{"formula": "InSb (F-43m) with Cd replacing 1.56% of the In atoms (2.3×10²⁰ cm⁻³)", "case": "neutral dopants in a periodic supercell, lattice constants fixed at the undoped r2SCAN+rVV10 values, without SOC", "xc": "LAK on r2SCAN geometries", "remark": "the same calculation in HSE06 missed its lab check", "absorption-edge blueshift [eV]": 0.258, "optical (conductivity) effective mass of holes [m0]": 0.377, "unscreened plasma frequency [eV]": 0.908}